## amorphous In-Ga-Zn oxide (In:Ga:Zn = 1:3:6), In atom (bonded to 5 O; to 6 O without the defect; 2.02 Å from the defect) at an O vacancy (charge +2; the missing O was bonded to 2 In, 1 Ga and 1 Zn; nearest metals In at 2.0 Å, Zn at 2.2 Å, Ga at 2.3 Å, In at 2.7 Å and Zn at 3.3 Å)
HSE06 on r²SCAN geometries results
remark: such values missed their lab check, which had only other elements; a learned potential made the glass; includes a lasting rearrangement of the glass
¹¹⁵In C_Q: -381 MHz

## SiH3(NEt2) adsorbed on α-quartz SiO2(0001) with 9.7 geminal silanols per nm², coverage 0.70 per nm², intact
r²SCAN+rVV10 results
net atoms-in-molecules (Bader) charge on the adsorbate: 0.10 e
adsorbate-induced shift of the vacuum level: -0.57 eV